DFT results

An ordered monolayer of the amine C8H19N (R-NH2 → RNH2*, R = octyl) on (001) face of bare monoclinic ZrO2 (molecules packed at 2.48 per nm², 2 to a cell) was studied in r²SCAN+rVV10 on rev-vdW-DF2 geometries (remark: not checked against measurements; the surface may rebuild to a lower form; includes a rearrangement of the surface), where its reaction energy per molecule (from the uncoated surface and the gas, negative if favourable) equals -2.26 eV.
Within BEEF-vdW on rev-vdW-DF2 geometries, an ordered monolayer of the amine C4H11N (R-NH2 → RNH2*, R = butyl) on bare WC(0001), ending in W (molecules packed at 4.55 per nm², 1 to a cell) (remark: not checked against measurements) is found to have a reaction energy per molecule (from the uncoated surface and the gas, negative if favourable) of -1.05 eV and a work function of the uncoated surface of 5.09 eV.
An ordered monolayer of the phosphonic acid C10H6F17O3P (R-PO(OH)2 → RPO3* + H2, R = 1H,1H,2H,2H-perfluorodecyl) on bare Pt(111) (3 molecules per nm², 1 per cell) was studied in rev-vdW-DF2 (remark: not checked against measurements), where its reaction energy per molecule (from the uncoated surface and the gas, negative if favourable) equals -0.46 eV, its reaction energy per area (from the uncoated surface and the gas, negative if favourable) equals -1.4 eV/nm² and its work function of the uncoated surface equals 5.98 eV.
An ordered monolayer of the thiol C12H26S (R-SH → RS* + H*, R = dodecyl, H* on a surface anion) on bare tetragonal SrTiO3(001), TiO2-ended (molecules packed at 4.95 per nm², 3 to a cell) was studied in BEEF-vdW on rev-vdW-DF2 geometries (remark: not checked against measurements; protons moved, so the layer isn't quite the equation's product), where its reaction energy per molecule (from the uncoated surface and the gas, negative if favourable) equals -1.44 eV.
Within rev-vdW-DF2, an ordered monolayer of the carboxylic acid C12H25NO2 (R-COOH → RCOO* + ½ H2, R = 11-aminoundecyl) on adsorbate-free Ni(111) surface (molecules packed at 4.81 per nm², 1 to a cell) (remark: not checked against measurements) is found to have a reaction energy per molecule (from the uncoated surface and the gas, negative if favourable) of -1.85 eV, a reaction energy per area (from the uncoated surface and the gas, negative if favourable) of -8.9 eV/nm² and a work function of the uncoated surface of 5.36 eV.
Within rev-vdW-DF2, an ordered monolayer of the sulfonic acid C12H26O3S (R-SO3H → RSO3* + ½ H2, R = dodecyl) on adsorbate-free Ta(110) surface (molecules packed at 3.72 per nm², 2 to a cell) (remark: not checked against measurements) is found to have a reaction energy per molecule (from the uncoated surface and the gas, negative if favourable) of -3.45 eV, a reaction energy per area (from the uncoated surface and the gas, negative if favourable) of -12.9 eV/nm² and a work function of the uncoated surface of 5.06 eV.
Within r²SCAN+rVV10 on rev-vdW-DF2 geometries, an ordered monolayer of the silanetriol C10H7F17O3Si (O-H* + R-Si(OH)3 → O-Si(OH)2R* + H2O, R = 1H,1H,2H,2H-perfluorodecyl) on hydroxylated rutile SnO2(110), with 4.7 terminal OH and 4.7 bridging OH per nm² (molecules packed at 2.33 per nm², 1 to a cell) (remark: not checked against measurements; sensitive to the slab's thickness; the silanes aren't cross-linked) is found to have a reaction energy per molecule (from the uncoated surface and the gas, negative if favourable) of -1.44 eV.
An ordered monolayer of the thiol C12H26S (R-SH → RS* + H*, R = dodecyl, H* on a surface anion) on uncoated beta-Ga2O3(010) (molecules packed at 2.91 per nm², 2 to a cell) was studied in optB88-vdW on rev-vdW-DF2 geometries (remark: not checked against measurements; the uncoated surface has a lower, rebuilt form), where its reaction energy per molecule (from the uncoated surface and the gas, negative if favourable) equals -3.62 eV.
An ordered monolayer of the thiol C7H8S (R-SH → RS* + H*, R = benzyl, H* on a surface anion) on bare rutile TiO2(110) (3.49 molecules per nm², 2 per cell) was studied in optB88-vdW on rev-vdW-DF2 geometries (remark: not checked against measurements; sensitive to the slab's thickness; protons moved, so the layer isn't quite the equation's product), where its reaction energy per molecule (from the uncoated surface and the gas, negative if favourable) equals -1.49 eV.
Within rev-vdW-DF2, an ordered monolayer of the carboxylic acid C12H22O2 (R-COOH → RCOO* + H*, R = undec-10-enyl, H* on a surface anion) on pristine (10-10) face of AlN (molecules packed at 2.59 per nm², 2 to a cell) (remark: not checked against measurements) is found to have a reaction energy per molecule (from the uncoated surface and the gas, negative if favourable) of -5.26 eV and a reaction energy per area (from the uncoated surface and the gas, negative if favourable) of -13.6 eV/nm².
An ordered monolayer of the carboxylic acid C5H10O2 (R-COOH → RCOO* + ½ H2, R = butyl) on adsorbate-free Re(0001) surface (molecules packed at 5.08 per nm², 1 to a cell) was studied in r²SCAN+rVV10 on rev-vdW-DF2 geometries (remark: not checked against measurements), where its reaction energy per molecule (from the uncoated surface and the gas, negative if favourable) equals -1.88 eV and its work function of the uncoated surface equals 5.16 eV.
An ordered monolayer of the phosphonic acid C6H6F9O3P (R-PO(OH)2 → RPO3H* + ½ H2, R = 1H,1H,2H,2H-perfluorohexyl) on adsorbate-free Rh(111) surface (molecules packed at 2.68 per nm², 1 to a cell) was studied in optB88-vdW on rev-vdW-DF2 geometries (remark: not checked against measurements), where its reaction energy per molecule (from the uncoated surface and the gas, negative if favourable) equals -2.04 eV.
Within optB88-vdW on rev-vdW-DF2 geometries, an ordered monolayer of the amine C4H11N (R-NH2 → RNH2*, R = butyl) on adsorbate-free Al(111) surface (molecules packed at 3.63 per nm², 1 to a cell) (remark: not checked against measurements; a thicker slab binds a little more weakly) is found to have a reaction energy per molecule (from the uncoated surface and the gas, negative if favourable) of -1.11 eV.
An ordered monolayer of the thiol C4H10S (R-SH → RS* + ½ H2, R = butyl) on bare CoSi2(111), ending in a Si-Co-Si trilayer (3.28 molecules per nm², 2 per cell) was studied in optB88-vdW on rev-vdW-DF2 geometries (remark: not checked against measurements), where its reaction energy per molecule (from the uncoated surface and the gas, negative if favourable) equals -1.70 eV.
Within r²SCAN+rVV10 on rev-vdW-DF2 geometries, an ordered monolayer of the alkyne C8H6 (R-C≡CH → RCC* + ½ H2, R = phenyl) on adsorbate-free Ag(111) surface (molecules packed at 3.47 per nm², 1 to a cell) (remark: not checked against measurements) is found to have a reaction energy per molecule (from the uncoated surface and the gas, negative if favourable) of -0.50 eV and a work function of the uncoated surface of 4.51 eV.